Computed values

## Sn3SiGe4 (Cm), Al substituting for Sn (site 1 of 3), 1 in 12
vdW-DF-cx results
remark: doubtful: it includes the strain energy of another functional's geometry
substitution energy: 0.03 eV

## 4H-SiC (P63mc), B substituting for C (site 2 of 2), under -1% of biaxial strain in the (0001) plane, 1 in 16
PW91 results
remark: doubtful: it includes the strain energy of another functional's geometry
substitution energy: 2.11 eV

## In2BAs3 (P3m1), zinc substituting for boron, 1 in every 4, with +3% equibiaxial strain parallel to (0001) in the ordered crystal's frame
SevenNet-0 (machine-learned potential) results
remark: doubtful: the cells may differ in a second way, such as a distortion that only some of them made, so their differences needn't come from the stated change
substitution energy: -3.06 eV

## ordered CdSe0.5Te0.5 (P3m1), substitutional arsenic impurity at the tellurium site (As_Te), 1 out of 9
PET-OMat-S (machine-learned potential) results
substitution energy: 1.11 eV

## MnP-type IrSi, substitutional aluminum impurity at the silicon site (Al_Si), 1 out of 16
PBE results
substitution energy: 0.12 eV

## Si7C (P-43m), substitutional phosphorus impurity at the silicon site (P_Si) (next to 1 C), 1 out of 28
rSCAN results
remark: doubtful: it includes the strain energy of another functional's geometry
substitution energy: 0.27 eV

## Cu3Au-type Pt3Sc, substitutional zirconium impurity at the scandium site (Zr_Sc), 1 out of 8
PET-OMat-S (machine-learned potential) results
substitution energy: -0.18 eV

## Zn2CdTe3 (P63mc), substitutional indium impurity at the zinc site (In_Zn) (site 1 of 2), 1 out of 12
optB88-vdW results
remark: doubtful: it includes the strain energy of another functional's geometry
substitution energy: 0.86 eV

## ordered InSe0.5S0.5 (R3m), substitutional antimony impurity at the sulfur site (Sb_S) (site 1 of 2), 1 out of 8
r2SCAN+D3(BJ) results
substitution energy: 2.40 eV

## PdTe2 (Pa-3), substitutional chlorine impurity at the tellurium site (Cl_Te), 1 out of 16
rev-vdW-DF2 results
remark: doubtful
substitution energy: -0.01 eV

## SnZnCu2S4 (I-4), substitutional gallium impurity at the tin site (Ga_Sn), 1 out of 4
WC results
remark: doubtful: it includes the strain energy of another functional's geometry
substitution energy: -0.62 eV

## MoGeSi (I4mm), substitutional lead impurity at the germanium site (Pb_Ge), 1 out of 9
LDA results
remark: doubtful: it includes the strain energy of another functional's geometry
substitution energy: 2.52 eV

## Ga2InN3 (Cm), substitutional cadmium impurity at the indium site (Cd_In) (site 1 of 2), 1 out of 4
PBE+D3(BJ) results
remark: doubtful: it includes the strain energy of another functional's geometry
substitution energy: 1.99 eV

## type-VIII clathrate Si, substitutional gallium impurity (Ga_Si) (site 2 of 4), 1 out of 46
PET-OMat-S (machine-learned potential) results
substitution energy: 0.47 eV

## Sn3HfS8 (R-3m), substitutional antimony impurity at the tin site (Sb_Sn), 1 out of 6
MACE-MPA-0 (machine-learned potential) results
substitution energy: 0.72 eV

## ordered W0.25Mo0.75S1.75Te0.25 (P3m1), substitutional vanadium impurity at the molybdenum site (site 3 of 3), 1 out of 9
PBE+D3(BJ) results
substitution energy: 0.04 eV

## thorianite (ThO2), substitutional nitrogen impurity at the oxygen site (N_O), 1 out of 16
PBEsol results
substitution energy: 5.77 eV

## ordered Ge0.125Si0.875 (R3m), substitutional aluminum impurity at the germanium site (Al_Ge), 1 out of 4
PBEsol results
remark: doubtful: it includes the strain energy of another functional's geometry
substitution energy: 0.87 eV

## Ga2Sc2YN5 (R-3m), substitutional aluminum impurity at the gallium site (Al_Ga), 1 out of 6
PBE results
remark: doubtful: it includes the strain energy of another functional's geometry
substitution energy: -2.07 eV

## Al3Ni (Cmmm), substitutional cadmium impurity at the aluminum site (Cd_Al) (next to 10 Al and 2 Ni), 1 out of 24
PBE results
remark: doubtful: it includes the strain energy of another functional's geometry
substitution energy: 1.16 eV

## InSc2N3 (P-3m1), substitutional hafnium impurity at the scandium site (Hf_Sc) (site 1 of 2), 1 out of 12
PET-OMat-S (machine-learned potential) results
substitution energy: -0.29 eV

## ScYSi2O7 (C2), substitutional gallium impurity at the silicon site (Ga_Si), 1 out of 6
PBEsol results
substitution energy: 5.71 eV

## In3P2Sb (P3m1), substitutional silicon impurity at the antimony site (Si_Sb), 1 out of 4
LDA results
remark: doubtful: it includes the strain energy of another functional's geometry
substitution energy: 0.65 eV

## ordered Ge0.4Si0.6 (C2/m), substitutional phosphorus impurity at the silicon site (P_Si) (site 2 of 3), 1 out of 18
PBE+rVV10L results
remark: doubtful: it includes the strain energy of another functional's geometry
substitution energy: 0.35 eV

## CrB (Cmcm), Cu substituting for Cr, 1 in 12
MACE-MPA-0 (machine-learned potential) results
substitution energy: 2.29 eV

## Si7Ge5N16 (P1), Sb substituting for Ge (site 1 of 5), 1 in 5
MACE-MPA-0 (machine-learned potential) results
substitution energy: 2.65 eV

## ordered In0.5Al1.5O3 (R3), substitutional tin impurity at the aluminum site (Sn_Al) (site 1 of 3), 1 out of 12
MACE-MPA-0+D3(BJ) (machine-learned potential) results
substitution energy: 4.95 eV

## Y2ScInN4 (C2/m), Mg substituting for In, 1 in 4
PBE results
remark: doubtful: it includes the strain energy of another functional's geometry
substitution energy: -1.04 eV

## ordered W0.5Mo0.5S1.5Te0.5 (P3m1), substitutional phosphorus impurity at the sulfur site (P_S) (site 5 of 6), 1 out of 18
LDA results
remark: doubtful: it includes the strain energy of another functional's geometry
substitution energy: 1.57 eV

## ordered SnS0.5Se1.5 (P3m1), substitutional phosphorus impurity at the sulfur site (P_S), 1 out of 4
PBEsol+D3(BJ) results
remark: doubtful: it includes the strain energy of another functional's geometry
substitution energy: 1.54 eV

## NbWS3Se (P3m1), Fe substituting for Nb, 1 in 4
PBE+D3(BJ) results
remark: doubtful
substitution energy: 1.16 eV

## TaSiC2 (P3m1), As substituting for C (next to 4 Ta), 1 in 16
LDA results
remark: doubtful: it includes the strain energy of another functional's geometry
substitution energy: 1.32 eV